DFT results

r2SCAN gives MnCu in #129 a formation energy of -0.06 eV per atom.
HSE06 predicts that ZnAl4P4S in R3m has a formation energy of -0.78 eV per atom.
r2SCAN gives AlHfBO5 in #15 a formation energy of -3.18 eV per atom.
r2SCAN predicts that SrBi2O6 in #162 has a formation energy of -1.49 eV per atom.
r2SCAN gives Tl2Si2O5 in #225 a formation energy of -2.32 eV per atom.
r2SCAN gives Ca3Sc4O8 in #166 a formation energy of -3.37 eV per atom.
r2SCAN predicts that NaAg3Ni2O6 in R-3c has a formation energy of -0.80 eV per atom.
r2SCAN+rVV10 predicts that Ta2Ru4ZnSi in P4/mmm has a formation energy of -0.61 eV per atom.
r2SCAN+rVV10 gives Mg6Zr2Zn in #139 a formation energy of -0.04 eV per atom.
r2SCAN+rVV10 predicts that Na2YO2 in P-3m1 has a formation energy of -2.43 eV per atom.
r2SCAN predicts that WFeSi in #216 has a formation energy of -0.16 eV per atom.
r2SCAN gives Ti4VN5 in #87 a formation energy of -1.82 eV per atom.